Within GGA-PBEsol, an isolated Al adatom at the A step of stepped Ru(0001) (square microfacet) (remark: the same calculation in r2SCAN+rVV10 missed its lab check on barriers) is found to have an energy barrier for adatom hops across the upper terrace of 0.192 eV, a ledge diffusion barrier, hopping at the foot of the step of 0.658 eV, an energy barrier for an adatom at the upper step edge to hop down to the lower terrace of 0.351 eV, an excess energy of the hop-down transition state over the terrace-hop transition state of 0.397 eV, a step-down diffusion barrier via atomic exchange, relative to the upper-edge site of 0.596 eV and a step-edge (Ehrlich–Schwoebel) barrier for interlayer exchange, descent saddle minus terrace saddle of 0.642 eV.

Within GGA-PBEsol, a single Cu adatom at an Mg-substituted A-type step of Cu(111), with every second edge atom replaced by Mg (remark: the same calculation in r2SCAN+rVV10 missed its lab check on barriers; the adatom is metastable, as it's lower once it enters or rearranges the surface; the added element's arrangement is assumed) is found to have an energy barrier for adatom hops across the upper terrace of 0.078 eV, a ledge diffusion barrier, hopping at the foot of the step of 0.405 eV, an energy barrier for an adatom at the upper step edge to hop down to the lower terrace of 0.692 eV, an excess energy of the hop-down transition state over the terrace-hop transition state of 0.431 eV, a step-down diffusion barrier via atomic exchange, relative to the upper-edge site of 0.297 eV and a step-edge (Ehrlich–Schwoebel) barrier for interlayer exchange, descent saddle minus terrace saddle of 0.036 eV.